DFT results

Calculations on gaseous Nb(NtBu)(NH2)3 with PBE0-D3(BJ) yield a shortest Nb-N distance (centre to ligand) of 1.743 Å, a longest Nb-N distance (centre to ligand) of 1.997 Å, an intrinsic atomic orbital charge on the central Nb of 1.44 e and a Bader charge on the central Nb of 2.47 e.

With r2SCAN+rVV10, we obtain for adsorbed Mo(CO)₆ on clean CoSi₂(111) with a Si–Co–Si triple layer as the outermost layer (associative (non-dissociative) adsorption at 0.91 nm⁻²) (remark: not checked against measurements; at best metastable, as a reacted form is lower in r2SCAN+rVV10) an adsorption energy (negative if bound) of -0.65 eV.